Simulation summary

TiN(111) surface with 1 ML of NH at the lattice positions of the next N layer, reaction N-H* + RuCp2 → N-Ru(C5H5)* + CpH (RuCp2 = bis(cyclopentadienyl)ruthenium), slab cell with a surface area of 0.93 nm²; rev-vdW-DF2//r2SCAN+rVV10 (remark: not checked against measurements; the gaseous product is hardly bound there); ΔE_r for forming the adsorbed products from the non-interacting reactants 1.83 eV
a-HfO2 with a surface OH coverage of 6.7 per nm², reaction O-H* + HfCp(OMe)3 → O-Hf(C5H5)(OMe)2* + MeOH (HfCp(OMe)3 = (cyclopentadienyl)trimethoxohafnium) at a full inhibitor layer of aniline (bound by aniline + OH* → C6H6N* + H2O; 4.2 per nm²), slab cell with a surface area of 1.19 nm²; HSE06-D3(BJ)//r2SCAN+rVV10 (remark: not checked against measurements; a surface atom is drawn up, over an unknown barrier; one patch of a glass that a learned potential made); ΔE_r for forming the adsorbed products from the non-interacting reactants 0.93 eV; ΔE_rxn (separated reactants → separated products) 1.39 eV
bare copper(111), (cyclopentadienyl)tris(dimethylamido)hafnium adsorbed on a full inhibitor layer of butyltrihydroxysilane (bound by Si(nBu)(OH)3 → SiC4H11O3* + ½ H2; 5.4 per nm²), less one molecule per cell,, 10 Pa gas pressure, 1.48 nm² cell; transition-state theory on optB88-vdW//r2SCAN+rVV10 (remark: not checked against measurements; the reference layer relaxed to a lower form; with estimated vibrations); log10 θ_eq of the intact molecule at 250 °C, neglecting reactions -8.6
bare W(110), reaction Ta(NtBu)(NMe2)3 → Ta(NtBu)(NMe2)2* + NMe2* (Ta(NtBu)(NMe2)3 = (tert-butylimido)tris(dimethylamido)tantalum) at a full inhibitor layer of aniline (bound by aniline → C6H6N* + ½ H2; 2.7 per nm²), 1.48 nm² cell, gas at 10 Pa; transition-state theory on r2SCAN+rVV10 (remark: not checked against measurements; the inhibitors move aside, over an unknown barrier; with estimated vibrations); log10 of the attempt frequency for reaction from the adsorbed state in s⁻¹ at 250 °C 9.1; log10 of the rate constant from the adsorbed state in s⁻¹ at 250 °C -3.8
amorphous Al2O3 with 7.2 OH per nm², carrying the product of O-H* + RuCpEt(CO)2 → O-RuEt(CO)2* + CpH, reaction RuEt(CO)2* + H2 → RuH(CO)2* + C2H6, 10 Pa gas pressure, 1.11 nm² cell; transition-state theory on HSE06-D3(BJ)//r2SCAN+rVV10 (remark: not checked against measurements; a higher saddle may lie on the way; one patch of a glass that a learned potential made; the precursor's own reaction is doubtful; the slab has a lower form); lg(r_net / s⁻¹) per site, competing pathways excluded, T = 150 °C -3.3; lg(r_net / s⁻¹) per site, competing pathways excluded, T = 250 °C -2.2; lg(r_net / s⁻¹) per site, competing pathways excluded, T = 350 °C -1.5; lg(r_net / s⁻¹) per site, competing pathways excluded, T = 450 °C -0.9
bare ruthenium(0001), bis(ethylcyclopentadienyl)ruthenium adsorbed on a full inhibitor layer of 1,3-diisopropylimidazol-2-ylidene (bound by IiPr → C9H15N2* + ½ H2; 1.9 per nm²), less one molecule per cell,, slab cell with a surface area of 1.57 nm²; transition-state theory on rev-vdW-DF2//r2SCAN+rVV10 (remark: not checked against measurements; with estimated vibrations); Arrhenius activation energy for molecular desorption (250 °C) 0.75 eV; log10 of the rate constant for non-dissociative desorption in s⁻¹ at 150 °C 9.5; log10 of the rate constant for non-dissociative desorption in s⁻¹ at 250 °C 11.3; log10 of the rate constant for non-dissociative desorption in s⁻¹ at 350 °C 12.4
Si0.5Ge0.5(100)-(2×1), with one H on each dimer atom, reaction Ge-H* + PH2(tBu) → Ge-PH2* + isobutane (PH2(tBu) = (tert-butyl)phosphine), 1.22 nm² cell, gas at 10 Pa; transition-state theory on HSE06-D3(BJ)//r2SCAN+rVV10 (remark: r2SCAN+rVV10 missed its lab check on sticking probabilities; a lower path may exist; a structure isn't fully relaxed; one random arrangement of the alloy; with estimated vibrations); log10 of the rate constant from the adsorbed state in s⁻¹ at 250 °C -16.5
amorphous MoO3 with 4.1 OH per nm² (a model of molybdenum's native oxide), H2O adsorbed on a full inhibitor layer of pyridine (bound by pyridine → C5H4N* + H*; 2.0 per nm²), 1.46 nm² cell; HSE06-D3(BJ)//r2SCAN+rVV10 (remark: r2SCAN+rVV10 missed its lab check on layers' densities and losses; a structure isn't fully relaxed; its electronic state is in doubt; one patch of a glass that a learned potential made); ΔE_ads for the molecularly adsorbed state (negative = stable) 0.05 eV
a-SiO2 with a surface OH coverage of 4.1 per nm², bis(N,N'-diisopropylacetamidinato)cobalt adsorbed, slab cell with a surface area of 1.45 nm²; transition-state theory on HSE06-D3(BJ)//r2SCAN+rVV10 (remark: not checked against measurements; one patch of a glass that a learned potential made; the slab has a lower form); Arrhenius activation energy for molecular desorption (250 °C) 1.42 eV; log10 of the rate constant for non-dissociative desorption in s⁻¹ at 150 °C 4.1; log10 of the rate constant for non-dissociative desorption in s⁻¹ at 250 °C 7.4; log10 of the rate constant for non-dissociative desorption in s⁻¹ at 350 °C 9.6; log10 of the rate constant for non-dissociative desorption in s⁻¹ at 450 °C 11.1
bare molybdenum(110), reaction Ru(acac)2(CO)2 → C12H13O6Ru* + H* (by C-H scission; Ru(acac)2(CO)2 = bis(acetylacetonato)dicarbonylruthenium), slab cell with a surface area of 1.54 nm²; optB88-vdW//r2SCAN+rVV10 (remark: r2SCAN+rVV10 missed its lab check on barriers; a lower path may exist); TS energy relative to separated reactants -4.17 eV
disordered RuO2/Ru(0001) with 3.8 OH nm⁻², a stand-in for ruthenium's native oxide, full inhibitor layer of butylphosphonic acid (bound by BuPO3H2 + OH* → PC4H10O3* + H2O), inhibitor coverage 3.8 nm⁻² (molecules), 1.57 nm² cell; r2SCAN+rVV10 (remark: one patch of a glass that a learned potential made; sensitive to the site; some protons have moved); E_vac − E_F 5.07 eV
a-Si3N4 with 4.3 NH2/nm² and 4.3 NH/nm², reaction C8H18O3P* + H* → C8H18 + HO3P* at a full inhibitor layer of octylphosphonic acid (bound by OctPO3H2 + NH2* → PC8H18O3* + NH3; 4.3 per nm²), slab cell with a surface area of 1.16 nm²; transition-state theory on r2SCAN+rVV10 (remark: this method missed its lab check on layers' densities and losses; its edge-sharing tetrahedra may be unusually reactive; one patch of a glass that a learned potential made; other bonds change too; the slab has a lower form); decadic logarithm of the reverse reaction rate constant, k in s⁻¹, at 250 °C 10.6
NH2- and H-passivated Si(100)-(2×1) with one of each on every dimer and the NH2 groups lined up on a single side of the row, reaction [C4H9S]* + Ru(tmm)(CO)3 → [C4H9S]Ru(tmm)(CO)2* + CO (Ru(tmm)(CO)3 = tricarbonyl(trimethylenemethane)ruthenium) at a full inhibitor layer of butanethiol (bound by BuSH + NH2* → C4H9S* + NH3; 3.4 per nm²), less one molecule per cell,, 10 Pa gas pressure, 1.18 nm² cell; transition-state theory on optB88-vdW//r2SCAN+rVV10 (remark: not checked against measurements; an unconfirmed saddle; with estimated vibrations); Arrhenius activation energy of the reaction from the adsorbed state at 250 °C 1.75 eV; log10 of the rate constant from the adsorbed state in s⁻¹ at 250 °C -3.2; decadic logarithm of the reverse reaction rate constant, k in s⁻¹, at 250 °C 9.0; log10 of the reaction probability at 250 °C -13.9
bare C54-TiSi2(001), reaction C2H5O* + H2 → EtOH + H* at a full inhibitor layer of ethanol (bound by EtOH → C2H5O* + H*; 5.1 per nm²), 1.57 nm² cell, gas at 10 Pa; transition-state theory on rev-vdW-DF2//r2SCAN+rVV10 (remark: r2SCAN+rVV10 missed its lab check on layers' densities and losses; the reference surface relaxed to a lower form; the slab has a lower form; the surface rearranged as it relaxed); Arrhenius activation energy of the reaction from the adsorbed state at 250 °C 0.80 eV; log10 of the rate constant from the adsorbed state in s⁻¹ at 250 °C 0.8; log10 of the reaction probability at 250 °C -12.7